{"formula": "initially bare monoclinic HfO2(-111), after adsorbing 5.3 HCl per nm²", "case": "1.31 nm² cell", "xc": "rev-vdW-DF2//r2SCAN+rVV10", "remark": "a rebuilt layer, which a real surface needn't reach", "change in the vacuum level from the unmodified surface, with potentials aligned deep in the slab [eV]": 0.58}
{"formula": "zincblende AlN containing substitutional Be (4.17 at.%, cation basis) and O (4.17 at.%, anion basis)", "case": "no applied stress, one SQS realization with cell contents Al₄₆Be₂N₄₆O₂", "xc": "r2SCAN", "remark": "not checked against measurements", "energy relative to the wurtzite phase [meV per formula unit]": 48.5}
{"formula": "gaseous Cu(OEt)", "case": "name: ethoxocopper", "xc": "binary-encounter-Bethe (BEB) theory on Hartree-Fock orbitals with an ωB97M-V threshold", "remark": "not checked against measurements; Hartree-Fock's electronic state may differ from DFT's", "Maxwell-averaged electron ionisation rate coefficient ⟨σv⟩ at T_e = 2 eV [m³/s]": 3.3e-16, "Maxwell-averaged electron ionisation rate coefficient ⟨σv⟩ at T_e = 3 eV [m³/s]": 2.2e-15, "Maxwell-averaged electron ionisation rate coefficient ⟨σv⟩ at T_e = 5 eV [m³/s]": 1.3e-14, "Maxwell-averaged electron ionisation rate coefficient ⟨σv⟩ at T_e = 10 eV [m³/s]": 6.4e-14}
{"formula": "melt-quenched amorphous InGaZnO₄ (quench rate 270 K/ps)", "case": "Ga atom (neighbours O at 1.84, 1.86 and 1.87 Å; H at 1.59 Å; nearest metal Zn at 2.93 Å; 1.59 Å from the defect) at an O vacancy holding one H (charge -1; as H on metal; the missing O was bonded to 2 In, 1 Ga and 1 Zn; nearest metals Ga at 1.8 Å, Zn at 1.9 Å, In at 2.3 Å, In at 3.5 Å and In at 3.6 Å)", "xc": "LAK on r2SCAN geometries", "remark": "such values missed their lab check; a learned potential made the glass; metals trap two of the electrons, and in HSE06 such forms are almost never as stable as charge +1; includes a lasting rearrangement of the glass", "⁷¹Ga NMR quadrupolar coupling parameter C_Q [MHz]": 18.2, "electric-field-gradient (EFG) asymmetry η": 0.87}
{"formula": "clean C54 TiSi₂(001) surface", "case": "surface Ti atom (bonded to 8 Si, and to Cl of the adsorbate; 0.1 Å above the adsorbate-free surface's top heavy atom; one of 2 alike) beside reacted Cl2 (split into 2 × Cl (on Ti)), coverage 0.64 × 10¹⁴ cm⁻²", "xc": "PBEsol ΔSCF on r2SCAN+rVV10 geometries", "remark": "its lab check passed, but had no case like this; the thin slab distorts; the surface is metastable, as it has a lower form; its calibration, in a metal, may not carry over; other products may be lower", "Ti 2p3/2 core-level binding energy (CLBE, Fermi-level reference, aligned to one measured peak) [eV]": 454.23}
{"formula": "cubic GaAs", "case": "As interstitial (Asᵢ), charge 0, spin 1/2, about Cs symmetry, nucleus: Ga with 4 As at 2.35 to 2.50 Å, 2.35 Å from the atom with the most spin", "xc": "PBEsol on HSE06 geometries", "net spin within the atom's Voronoi cell [electrons]": 0.015}
{"formula": "HF adsorbed on the Si-terminated TaSi₂(101̄2) surface", "xc": "r2SCAN+rVV10//rev-vdW-DF2", "remark": "the same calculation in rev-vdW-DF2 missed its lab check on binding energies", "ΔG of adsorption at 200 °C and a pressure of 10 Pa, harmonic adsorbate model [eV]": 0.69, "ΔG of adsorption at 300 °C and a pressure of 10 Pa, harmonic adsorbate model [eV]": 0.87, "ΔG of adsorption at 400 °C and a pressure of 10 Pa, harmonic adsorbate model [eV]": 1.05}
{"formula": "Mo", "sg": "#229", "case": "randomly distributed B interstitials, concentration of 6.0 per 100 host sites", "xc": "PBEsol", "density of states at the Fermi level [states/(eV atom)]": 0.67}
{"formula": "gaseous AlMe(NEt2)⁻", "case": "singlet, anion of: (diethylamido)(methyl)aluminium", "xc": "ωB97X-D3(BJ)", "ZPVE [eV]": 4.714}
{"formula": "C₂H₅(ads) → C₂H₄(ads) + H(ads) on Al-terminated Al₃Ti(110)", "xc": "rev-vdW-DF2", "remark": "this method missed its lab check", "E_TS − E_IS, with the adsorbed reactant as initial state [eV]": 1.28}
{"formula": "aqueous conversion of [MnCl4(H2O)2]⁻ (octahedral, quintet) to [MnCl4(H2O)]⁻ (square pyramidal, quintet)", "case": "H₂O(l) used to balance the equation", "xc": "LC-ωPBE-D3(BJ)/SMD//B3LYP-D4 with no outer waters", "remark": "not checked against measurements", "ΔG°(25 °C) [kJ mol⁻¹]": -6.1}
{"formula": "surface reaction [Cu(P(CH₃)₃)(acac)]_ad → [Cu(acac)]_ad + [P(CH₃)₃]_ad on the (111) facet of Cu", "case": "acac: acetylacetonate", "xc": "r2SCAN+rVV10//rev-vdW-DF2", "remark": "this method puts whole depositions too far uphill", "surface reaction energy ΔE, each adsorbate in its own cell [eV]": -0.10}
{"formula": "low-cristobalite SiO₂(101) carrying 4.9 single silanol (≡Si–OH) sites per nm²", "case": "etch step (*O)Si(OH)3 + H3PO4(g) → *OH + Si(OH)3(OPO(OH)2)(g) (H3PO4 breaking the last Si-O back bond; once the site has reacted with 2 H2O), in-plane cell area of 1.63 nm²", "xc": "HSE06-D3(BJ)//r2SCAN+rVV10", "calculated pre-reaction bandgap of the thin slab with surface states [eV]": 7.71, "highest occupied level of the slab relative to the vacuum level before reaction [eV]": -9.18, "LUMO level of the slab before the etch step (E_vac = 0) [eV]": -1.48, "calculated gap between the highest occupied and lowest unoccupied levels of the thin slab, surface states included, after the step and loss of any gaseous product [eV]": 7.39, "vacuum-aligned highest occupied level of the product slab, free of gaseous products [eV]": -8.68, "lowest unoccupied energy level of the slab relative to vacuum after the reaction step and removal of any gaseous product [eV]": -1.29}
{"formula": "the reaction Pt(CH3)(CO)* → Pt(CH3)* + CO* on Pt(111)", "xc": "RPBE//rev-vdW-DF2", "E_TS − E_IS, with the adsorbed reactant as initial state [eV]": 0.39}
{"formula": "amorphous In-Ga oxide (In:Ga = 2:1)", "case": "O atom (bonded to 2 In and 1 Ga; 3.17 Å from the defect) at an O vacancy holding one H (charge +1; as H on metal; the missing O was bonded to 2 In and 1 Ga; nearest metals Ga at 1.9 Å, In at 2.0 Å, In at 2.1 Å, Ga at 3.4 Å and In at 3.6 Å)", "xc": "r2SCAN", "remark": "not checked against measurements; a learned potential made the glass; without the cell's charged background, about 0.2 eV higher per unit of positive charge; with the core hole its sign may differ", "O 1s BE shift (initial state only) vs. mean O BE of the defect-free film [eV]": 0.45, "initial-state O 1s core-level binding energy shift relative to the same atom in the defect-free structure [eV]": 0.13}
{"formula": "clean rhodium (111) surface", "case": "butanethiol adsorbed, supercell area of 0.99 nm²", "xc": "RPBE//r2SCAN+rVV10", "remark": "not checked against measurements; its electronic state is in doubt; r2SCAN+rVV10's magnetism here may be an artefact", "ΔE_ads for the molecularly adsorbed state (negative = stable) [eV]": -0.32}